Calculated properties

Li_Mg in Mg3MoN4 [Pmn21, orthorhombic] (Wyckoff site 2a, x = 0, y = 0.16, z = 0) was studied in DFT-HSE06 (remark: further charges may be stable), where its transition level ε(0/-1) measured from the VBM equals 0.69 eV and its transition level ε(0/-1) measured down from the CBM equals 3.56 eV.

Mn_In in Ba2BiInSe5 [Cmc21, orthorhombic] was studied in r2SCAN+rVV10 with HSE06 band edges, where its number of unpaired electrons (q = +1) equals 3, its number of unpaired electrons (q = 0) equals 4 and its number of unpaired electrons (q = -1) equals 5.

A (001) slab of 6-manganese tetraphosphide (outermost layer P, subsurface P and Mn) was studied in DFT-r2SCAN, where its surface energy σ equals 1.1 J/m^2.

A (01-12) slab of Sr2Rh3Ir [R-3m, rhombohedral] (outermost layer half a plane of Rh, subsurface Sr) was studied in DFT-r2SCAN, where its outward displacement of the outermost Rh atoms relative to the slab centre equals -0.37 Å.

Within r2SCAN+rVV10, Ba3Hf2S7 [Cmmm] is found to have a calculated lowest direct bandgap of 1.01 eV and a calculated band gap including spin-orbit coupling of 0.92 eV.

Within DFT-HSE06, Sr_i in Sr5Ge2N6 [C2/c, monoclinic] (remark: further charges may be stable) is found to have a transition level ε(+2/+1) measured from the VBM of 2.48 eV, a transition level ε(+2/+1) measured down from the CBM of 0.03 eV, a transition level ε(+1/0) measured from the VBM of 2.51 eV and a transition level ε(+1/0) measured down from the CBM of 0.00 eV.

Within r2SCAN+rVV10 with HSE06 band edges, V vacancy in sulvanite-type Cu3VTe4 [P-43m] (remark: further charges may be stable) is found to have an E_ZPL (electron capture, initial charge 0) of 0.57 eV, a Franck–Condon shift for electron capture at charge 0 of 0.04 eV, a luminescence band maximum for radiative capture of an electron by the defect with charge 0 of 0.53 eV and a spectral width of the emission at T = 300 K (e⁻ capture, initial q = 0) of 0.10 eV.

Within DFT-r2SCAN, the Sr_Zr-Sr_Zr associate in monoclinic zirconium oxide [P21/c, monoclinic] (remark: the host may rearrange around Sr_Zr–Sr_Zr(0); the host may rearrange around Sr_Zr(0)) is found to have a binding energy Eb for Sr_Zr[0] + Sr_Zr[0] → (Sr_Zr-Sr_Zr)[0] (positive = bound) of 1.45 eV.

Mn_Cu in AgCuAl2Te4 [I-4, tetragonal] was studied in r2SCAN+rVV10 with HSE06 band edges, where its emission linewidth at 300 K for hole capture by the 0 charge state equals 0.20 eV.

Within r2SCAN with HSE06 band edges, Si_Sb in double perovskite Sr2YSbO6 (remark: further charges may be stable) is found to have a spectral width of the emission at T = 300 K (e⁻ capture, initial q = 0) of 0.73 eV.

Within r2SCAN with HSE06 band edges, interstitial O in wolframite-type GaTaO4 [P2/c] (in the growth that favours it most) is found to have a defect formation energy with EF halfway between the VBM and CBM of 3.35 eV.

Within DFT-r2SCAN, a (101) slab of Fe7Ir [P4/mmm, tetragonal] (outermost layer half a plane of Fe, subsurface 2 Fe and FeIr) is found to have an average surface energy of 2.67 J/m^2 and an average tensile surface stress (τ11 + τ22)/2 of 0.5 N/m.

H_i in AgIn2PSe2 [I-4m2, tetragonal] was studied in DFT-HSE06, where its transition level ε(+1/0) measured from the VBM equals 0.85 eV and its transition level ε(+1/0) measured down from the CBM equals 0.01 eV.

A (111) slab of Mn23C6 [Fm-3m, cubic] (outermost layer 3 Mn, subsurface 3 Mn and 2 C) was studied in DFT-r2SCAN, where its electron work function equals 4.1 eV.

Within DFT-HSE06, Zr_In in corundum-type indium sesquioxide is found to have a transition level ε(+1/0) measured from the VBM of 2.72 eV and a transition level ε(+1/0) measured down from the CBM of 0.02 eV.

Within r2SCAN+rVV10 with HSE06 band edges, Al_i in Sr3Al2As4 [C2/c, monoclinic] is found to have a number of unpaired electrons (q = +3) of 0.00, a number of unpaired electrons (q = +2) of 1, a number of unpaired electrons (q = +1) of 0.00, a number of unpaired electrons (q = 0) of 1, a number of unpaired electrons (q = -1) of 0.00 and a number of unpaired electrons (q = -2) of 1.